Simulation summary

[rev-vdW-DF2] sublimation 1/2 Zr2(thd)2(OiPr)6(s) → ZrC20H40O5(g), molecular crystal, space group P-1, 1 formula unit per primitive cell, an ordered model of a disordered crystal (remark: this method missed its lab check on differences between like compounds; probably too high, as the crystal has no thermal expansion or disorder; a very soft mode may overstate the entropy and pressure): entropy of sublimation at 298 K and 1 bar = 346 J/(mol K)
[rev-vdW-DF2//r²SCAN+rVV10] otherwise clean Si(001)-(2×1) surface, reaction SiH2* → SiH* + H* (decomposition of an adsorbed fragment; the group's H moves to a surface Si atom that is bonded to its site) bridging neighbouring atoms of two dimers in one row (Ge and Ge), in-plane supercell area 2.36 nm² (remark: not checked against measurements; a state with two lone dangling bonds may have a lower, spin-polarized form): E_rxn = -0.05 eV
[hybrid DFT (HSE06)] a Ge dangling bond (backed by three Ge) near the interface of HfO2 on Ge(001), 0.4 Å into the Ge from interface 1, the upper (001) face of Ge against HfO2 (remark: one site in one model; a nearby site is lower; a lower state of another sort isn't counted; this method failed its lab check on Si and SiC): effective correlation energy U_eff at charge state 0 = 0.34 eV
[hybrid DFT (HSE06)] monoclinic zirconium oxide (space group P2₁/c, no. 14), tellurium incorporated on the oxygen sublattice, at the O site with 3 Zr neighbors (average distance 2.09 Å), spin moment 0 μB in the 0 charge state and 1 μB in the -1 charge state: configuration coordinate displacement ΔQ for the 0/-1 transition = 1.90 amu^½ Å, peak atomic displacement for the 0/-1 charge-state pair = 0.17 Å
[rev-vdW-DF2 on r²SCAN+rVV10 geometries] one Nb adatom on free-standing monolayer h-BN with a four-atom hole (one N and its three neighbours) whose 6 rim atoms are replaced by O (remark: the same calculation in r2SCAN+rVV10 missed its lab check): binding energy at the global-minimum site with respect to the free atom, positive if bound = 0.87 eV, energy at the global minimum site vs. adatom on the pristine sheet = 0.17 eV
[r²SCAN+rVV10] B1-phase AlN with Er occupying 4.17% of cation sites, unstressed, disorder represented by a single Al₄₆Er₂N₄₈ quasirandom cell (remark: this method missed its lab check): ΔE vs. wurtzite (B4) = 328.7 meV per formula unit
[ωB97M-V//r²SCAN+rVV10] ZrCp(NMe2)3 adsorbed on Si(111), with one CH3 on each top Si atom, coverage 0.87 × 10¹⁴ cm⁻², molecular state (remark: not checked against measurements): binding energy to the surface (negative if bound) = -0.68 eV
[r²SCAN+rVV10] a single Zr adatom on monolayer MoS2: d_min(adatom–S) at the saddle point of the lowest-energy hopping path = 2.33 Å, Δz from the clean surface's topmost atom, at the saddle point of the hop with the lowest activation energy = 1.52 Å, QTAIM (Bader) charge at the saddle point of the lowest-barrier hop = 1.32 e, absolute value of the Hirshfeld-projected spin moment on the adatom, easiest-hop TS = 1.40 μ_B
[harmonic transition-state theory on RPBE//rev-vdW-DF2] reaction Ta(N(CH3)2)3N* → Ta(N(CH3)2)3* + N* on N-terminated ε-TaN(10-11) (remark: a lower path, on which other bonds change too, may exist): 200 °C forward rate constant, log10(k/s⁻¹) = -8.7, 300 °C forward rate constant, log10(k/s⁻¹) = -5.0, 400 °C forward rate constant, log10(k/s⁻¹) = -2.4, log10 of the reverse reaction rate per site in s⁻¹ at unit coverages and 300 °C = 3.0
[B2GP-PLYP-D3(BJ)//ωB97X-D3(BJ)] electron-induced dipolar dissociation of gaseous AlCl(NH₂)₂ into AlCl(NH₂)⁺ and NH₂⁻ (remark: not checked against measurements): thermochemical threshold at 0 K = 11.16 eV
[RPBE//rev-vdW-DF2] BF* → B* + F* on Ir(211) (remark: not checked against measurements): surface reaction energy ΔE, each adsorbate in its own cell = 0.98 eV
[RPBE//rev-vdW-DF2] C₂H₅* → CH₃* + CH₂* on Ru(0001) (remark: not checked against measurements): surface reaction energy ΔE, each adsorbate in its own cell = -0.11 eV
[scalar-relativistic r²SCAN] neutral He atom interacting with a neutral Na atom in vacuum, lowest electronic state found, positive when Na carries the partial positive charge: electric dipole moment at an internuclear distance of 0.05 Å = -0.06 D, electric dipole moment at an internuclear distance of 0.07 Å = -0.04 D, electric dipole moment at an internuclear distance of 0.1 Å = 0.03 D, electric dipole moment at an internuclear distance of 0.125 Å = 0.02 D, electric dipole moment at an internuclear distance of 0.15 Å = -0.06 D, electric dipole moment at an internuclear distance of 0.2 Å = -0.33 D
[HSE06 on r²SCAN geometries] InGaZnO₄ in a low-density amorphous state at 5.24 g/cm³, O atom (bonded to 1 Ga and 2 Zn; 3.89 Å from the defect) at an O vacancy (charge 0; the missing O was bonded to 1 In and 3 Zn; nearest metals Zn at 1.8 Å, In at 1.9 Å, Zn at 2.3 Å and Zn at 2.7 Å) (remark: such values missed their lab check; a learned potential made the glass): ¹⁷O quadrupole coupling C_Q (eQV_zz/h) = 4.70 MHz
[PBEsol (partly with r²SCAN force constants) + T-matrix and Boltzmann transport] zinc-blende BP (space group F-43m), interstitial Si, charge +2, no free-carrier scattering, 1e20 defects/cm³ (remark: the same calculation in r2SCAN missed its lab check on dopants that give free carriers; from a small supercell, whose images affect the defect strongly; the force constants are rough): lattice thermal conductivity κL at 200 K = 326 W/(m K), lattice thermal conductivity κL at 400 K = 145 W/(m K), lattice thermal conductivity κL at 600 K = 101 W/(m K)
[BEEF-vdW on rescaled rev-vdW-DF2 geometries] one nitrogen atom replacing aluminum in the uppermost plane of the aluminum-terminated (001) face of theta-CuAl₂, relaxed N position: off-site (remark: the same calculation in rev-vdW-DF2 missed its lab check on pure metals; reference state: metastable, as a structure with a displaced host atom lies lower): segregation energy relative to the equivalent site 4.7 Å below the surface (negative if this site is favored) = -0.54 eV